First-principles data

Task: estimate the r²SCAN result for the (001) surface of SrAgGa6 in P4/mmm (ending in half a plane of Sr over Ga).
Answer: work function 3.07 eV

Q: What does r²SCAN give for a random alloy of (Lu0.65Bi0.35)2Sn2O7 in Fd-3m, cubic?
A: The mixing energy is -1.3 meV/atom, the interaction parameter is -0.031 eV per shared site, the density is 8.46 g/cm³ and the volume above Vegard's law is 0.6 %.